At the DFT (PBEsol) level, a sheet of TiSnSSe3 shows a N(E) within ~0.4 eV of E_F of 0.257 states/eV per atom.

At the AM05 level, the In_{Pd} defect in Ca2PdNi3As4 (P-4m2) (1 out of 4) (remark: doubtful: it includes the strain energy of another functional's geometry) shows a substitutional energy of 1.19 eV.

At the r2SCAN meta-GGA level, the F_{O} defect (next to 2 Cd, 2 Mg and 2 Zn) in ordered Mg0.25Cd0.25Zn0.5O (Cmmm) (1 out of 16) shows a unit-cell edge length a of 6.257 Å, a b-axis lattice constant of 8.832 Å, a c lattice constant of 3.088 Å, a doped-site bond distance d_avg, averaged over the 6 nearest neighbours of 2.304 Å and a relative variation of the volume per atom of 2.001 %.

According to vdW-DF-cx, Rb2MgCl2Br2(100) (I4/mmm) (7.5 Å thick) has an ionisation energy of 5.19 eV.